DFT results

When anatase-type zirconium(IV) oxide (-2% biaxial strain in the (110) plane) is calculated with HSE06, the calculated band gap is 5.5 eV. Measurements on unstrained ZrO2 (phase not stated) find a band gap of 5.7 eV (approximate). We ran PBE on In4GaAl2P7 (space group R3m) and found that its reciprocal of the direction-averaged inverse hole effective mass is 0.211 m_0. We ran rSCAN on TaNb5AsP5 (space group Cm) (+0.75% shear strain between [001] and [010]) and found that its electronic density of states near the Fermi level (within about 0.4 eV) is 0.225 states/eV per atom. We ran PW91 on EuCo2As2 (space group I4/mmm) (remark: doubtful) and found that its electronic density of states near the Fermi level (within about 0.2 eV) is 0.928 states/eV per atom and its spin polarization near the Fermi level is 42.43 %. When MgOsO3 (space group R-3) is calculated with MACE-MPA-0 (machine-learned potential) (remark: without LO-TO splitting), the top zone-centre optical mode is 633 cm⁻¹. When Ta3Ge2Si4 (space group C2) is calculated with PET-OMat-S (machine-learned potential), the G_VRH is 116.5 GPa, the E_Hill is 284.8 GPa, the VRH Poisson's ratio is 0.222, the longitudinal acoustic velocity (polycrystalline average) is 5.808 km/s, the transverse sound velocity vt of the polycrystalline aggregate is 3.471 km/s and the Debye characteristic temperature from elastic data is 460.9 K. We ran PET-OMAD-S+D3(BJ) (machine-learned potential) on TiSiC2 (space group P3m1) and found that its volume per atom is 11 Å³/atom. We ran PBEsol on CsCl-type caesium bromide (-2.4% biaxial strain in the (110) plane) and found that its ρ_calc is 4.764 g/cm^3, its mean nearest-neighbour (NN) spacing is 3.590 Å, its minimum first-shell coordination distance d_min of Br is 3.590 Å, its longest center-to-vertex distance in the Br coordination polyhedron is 3.690 Å and its (110) out-of-plane strain is 1.659 %. Experiment gives unstrained CsBr (Pm-3m) a density of 4.44 g/cm³ (Tl-activated scintillator).